When Ti6Ru6OsAl (C2/m, monoclinic) is calculated with r2SCAN meta-GGA, the shear modulus μ is 121 GPa and the Young modulus is 309 GPa.
When Sn(SO4)2 (tin(IV) sulfate) (P21/c, monoclinic) is calculated with r2SCAN meta-GGA, the calculated density is 3.58 g/cm^3, the decomposition energy ΔEd (compound minus competing phases) is 8 meV/atom and the cohesive energy (E_coh) is 4.34 eV per atom.
When orthorhombic TmAlO3 is calculated with r2SCAN meta-GGA, the bulk elastic modulus is 221 GPa.
When Sc5Hf2Cd2B12 (P-3m1, trigonal) is calculated with r2SCAN meta-GGA, the calculated density is 6.34 g/cm^3, the decomposition energy ΔEd (compound minus competing phases) is 23 meV/atom, the cohesive energy (E_coh) is 6.05 eV per atom and the total DOS at the Fermi energy is 0.32 per eV per atom.
When LaSiTe3 (R-3, rhombohedral) is calculated with r²SCAN+rVV10, the atomic volume is 36.0 A^3/atom.
We ran r²SCAN+rVV10 on HgZn38PtTe40 (Pm, monoclinic) (remark: the magnetic order is undecided) and found that its largest atomic magnetic moment is 0.47 μB and its energy advantage of parallel spin alignment over the best alternative arrangement is -2 meV per magnetic atom.
When ZnPSe2S (P-1) is calculated with HSE06 hybrid DFT, the ΔEf is -0.44 eV per atom.
When Ba2FeWO8 (I-4) is calculated with r2SCAN meta-GGA, the calculated bandgap energy is 1.84 eV.
We ran r2SCAN meta-GGA on V3Ni (Pm-3n, cubic) and found that its average vacancy-set energy is 2.70 eV.
We ran r²SCAN+rVV10 on SnSO4 (stannous sulfate) (Pnma, orthorhombic) and found that its calculated density is 4.31 g/cm^3, its decomposition energy ΔEd (compound minus competing phases) is 54 meV/atom and its cohesive energy (E_coh) is 4.51 eV per atom. Experimentally, it has a density of 4.15 g/cm³ (experimental, not X-ray).
We ran r²SCAN+rVV10 on Rb2BaO2 (P-3m1, trigonal) and found that its net spin moment is 0.00 Bohr magnetons per atom.
When orthorhombic ruthenium sesquisilicide is calculated with HSE06 hybrid DFT, the calculated bandgap energy is 1.09 eV. In the lab, Ru2Si3 (Pbcn) shows a band gap of 1.08 eV (orthorhombic, single crystal, from intrinsic conduction, high-temperature resistivity).
We ran r2SCAN meta-GGA on Mg2PaN3 (C2/m, monoclinic) and found that its calculated bandgap energy is 2.01 eV.
We ran RPBE on the (0 0 1) surface of TiRu2Ga2 (I4/mmm, tetragonal) (slab: large) and found that its hydrogen adsorption energy calculated with the RPBE functional is -0.10 eV, its DFT-RPBE CO adsorption energy is -0.14 eV and its H adsorption energy minus CO adsorption energy (RPBE) is 0.04 eV.
When Sr(HF2)2 (Fddd, orthorhombic) is calculated with r2SCAN meta-GGA, the calculated density is 3.19 g/cm^3, the decomposition energy ΔEd (compound minus competing phases) is -24 meV/atom and the cohesive energy (E_coh) is 4.23 eV per atom.
When RbNb4O10 (C2/m, monoclinic) is calculated with r2SCAN meta-GGA, the atomic volume is 17.0 A^3/atom.
We ran r2SCAN meta-GGA on InGaO3 (C2/c, monoclinic) and found that its ΔEf is -1.97 eV per atom.
When Lu2HgSe2S2 (R-3m, rhombohedral) is calculated with r²SCAN+rVV10, the net spin moment is 0.00 Bohr magnetons per atom.
When RhCu9Al8 (R-3m) is calculated with r2SCAN meta-GGA, the bulk elastic modulus is 134 GPa.
When the (0001) surface of TiSi2N4 (P-3m1, trigonal) is calculated with r²SCAN+rVV10, the specific surface energy is 0.23 J/m^2.
We ran DFT (PBEsol) on Ta2Os5GeB2 (P4/mbm, tetragonal) and found that its atomic volume is 12.9 A^3/atom.
When Ca3CdO4 (Pm-3m, cubic) is calculated with G0W0 with the Bethe-Salpeter equation (from r²SCAN), the lowest direct exciton energy (G0W0+BSE) is 3.73 eV and the calculated exciton binding energy included in the optical gap is 0.21 eV.
We ran r2SCAN meta-GGA on the (0 5 1) surface of W26C27 (Amm2, orthorhombic) and found that its specific surface energy is 3.64 J/m^2.
We ran r2SCAN meta-GGA on CsTi3W6Si18N36 (P-6m2, hexagonal) (remark: the magnetic order is undecided) and found that its largest atomic magnetic moment is 0.23 μB, its volume magnetization μ0M is 0.04 T and its magnitude of the spin polarisation P at the Fermi energy is 8 %.
When PdZr8SbAs3Te8 (R-3m) is calculated with r2SCAN meta-GGA, the net spin moment is 0.00 Bohr magnetons per atom.
We ran r2SCAN meta-GGA on the (2 1 1) surface of K2AlH5 (P4/mmm, tetragonal) and found that its specific surface energy is 0.29 J/m^2.
When KNaTiGeO5 (P1) is calculated with r2SCAN meta-GGA, the net spin moment is 0.00 Bohr magnetons per atom.
We ran r2SCAN meta-GGA on In2Ti10N9 (R-3m, rhombohedral) and found that its shear modulus μ is 131 GPa and its Young modulus is 328 GPa.
When SrNb2Se4 (P21/m) is calculated with r²SCAN+rVV10, the shear modulus μ is 30 GPa and the Young modulus is 79 GPa.
When the (110) surface of ScTi2Si6 (Cmcm) is calculated with the study of adsorption in HSE06 (starting from r²SCAN's structures), the HSE06 adsorption energy of Cl is -2.33 eV, the E_ads of OH (HSE06) is -1.82 eV and the difference in adsorption energy (Cl minus OH) at the HSE06 level is -0.51 eV.
We ran r2SCAN meta-GGA on TiMoAl2 (I4/mmm, tetragonal) and found that its atomic volume is 15.4 A^3/atom.
When CaLu2ZrS6 (C2/m, monoclinic) is calculated with r²SCAN+rVV10, the ε_static (point-charge screening) is 14.7.